Computed values

amorphous MgSiO3 network, reaction Mg-O + H2O → Mg-OH + H-O of one molecule with one Mg-O bond, at one 1.99 Å bond picked as typical, with the attacked Mg bonded to 5 O, and the leaving O to 1 Si and 2 Mg at angles of 121° and 145° to the bond, in the product; r2SCAN+rVV10 (remark: a learned potential made the glass; other bonds change too; the attacked bond doesn't fully break; the product is barely a minimum); internuclear distance r between the attacked magnesium and the leaving oxygen: 2.43 angstrom; distance of the molecule's oxygen atom from the attacked magnesium atom: 2.03 angstrom; distance between the attacking molecule's oxygen and the transferring hydrogen: 2.03 angstrom; separation between the departing oxygen and the hydrogen being transferred: 0.98 angstrom